First-principles data

BEEF-vdW gives V$_{10}$NbW (No. 10) an electronic density of states near the Fermi level (within about 0.4 eV) of 1.518 states/eV per atom. BEEF-vdW predicts that CrPt2Zn (P4/mmm) has an electronic density of states near the Fermi level (within about 0.4 eV) of 0.700 states/eV per atom and a largest on-site spin moment of 2.651 Bohr magnetons. DFT (PBEsol) gives TiV$_{2}$NbO$_{8}$ (No. 21) an electronic density of states near the Fermi level (within about 0.4 eV) of 0.516 states/eV per atom, a spin polarisation near the Fermi level of 88.50 % and a largest on-site spin moment of 1.325 Bohr magnetons. DFT (LDA) predicts that GdZn2SiGe (P4/mmm) has an electronic density of states near the Fermi level (within about 0.4 eV) of 0.765 states/eV per atom, a spin polarisation near the Fermi level of -58.17 % and a largest on-site spin moment of 6.847 Bohr magnetons. DFT (PBEsol) predicts that Mn$_{2}$Co$_{3}$Ge (No. 194) has an electronic density of states near the Fermi level (within about 0.4 eV) of 1.165 states/eV per atom, a spin polarisation near the Fermi level of -35.24 % and a largest on-site spin moment of 3.321 Bohr magnetons. BEEF-vdW gives FeIr2 (P21/m) an electronic density of states near the Fermi level (within about 0.4 eV) of 1.045 states/eV per atom and a largest on-site spin moment of 2.394 Bohr magnetons. DFT (PBEsol) gives Ca$_{8}$Zn$_{6}$AlCd (No. 65) an electronic density of states near the Fermi level (within about 0.4 eV) of 0.651 states/eV per atom. DFT (r2SCAN) gives Ta$_{2}$Ir$_{5}$RuGe$_{4}$ (No. 139) (+1.6% (001) biaxial strain) an electronic density of states near the Fermi level (within about 0.4 eV) of 0.516 states/eV per atom and an average of the two in-plane principal stresses (tension taken as positive) of 6.485 GPa.